Computed values

Within PBEsol, a Zn interstitial defect in GaN (electrically neutral) is found to have a 2nd to 3rd shortest Zn–Ga interatomic distance of 2.37 Å, a bond-stretching force constant between zinc and each of its 2nd to 3rd closest gallium atoms of 7.4 eV/Å², a distance from Zn to each of its 4th through 5th closest Ga neighbors of 2.56 Å and a k$_{stretch}$(Zn–Ga) for the 4th–5th nearest Ga of 3.6 eV/Å².